Crystal  System  Method  Remark  ⁶⁷Zn quadrupolar coupling constant C_Q [MHz]
amorphous indium gallium zinc oxide with an atomic ratio of In:Ga:Zn = 5:1:6  Zn atom (bonded to 4 O; 3.55 Å from the defect) at interstitial H (charge -1; as H on metal; nearest metals Zn at 1.7 Å, In at 1.9 Å, Zn at 2.2 Å, Zn at 3.3 Å and In at 3.5 Å)  LAK on r²SCAN geometries  such values missed their lab check; a learned potential made the glass; usually not the lowest form at this charge  -19.0
amorphous indium gallium zinc oxide with an atomic ratio of In:Ga:Zn = 1:1:2  Zn atom (bonded to 4 O at 1.93 to 2.04 Å), defect-free, quenched sample 7  LAK on r²SCAN geometries  such values missed their lab check; a learned potential made the glass  -9.7